Computed values

[PBE] In10Rh2ZrCa (Pmmm), -3.6% uniaxial strain along [001]: DOS near E_F (about ±0.4 eV) = 0.409 states/eV per atom, energy difference ΔE with respect to the unstrained lattice = 8.570 meV atom⁻¹, uniaxial stress (+ tensile, − compressive) = -3.356 GPa
[LDA] VTa3O8 (P2/m), +2% biaxial strain in the (001) plane: DOS near E_F (about ±0.4 eV) = 0.508 states/eV per atom, spin polarisation in the vicinity of the Fermi level = 31.18 %, maximum local spin moment = 1.683 μ_B
[PBEsol] Co7Nb4Ge6 (Im-3m): DOS near E_F (about ±0.4 eV) = 0.852 states/eV per atom, spin polarisation in the vicinity of the Fermi level = 16.00 %, maximum local spin moment = 0.591 μ_B
[WC] Zr3CN2 (C2/m), +5.4% shear strain between [001] and [010]: DOS near E_F (about ±0.4 eV) = 0.286 states/eV per atom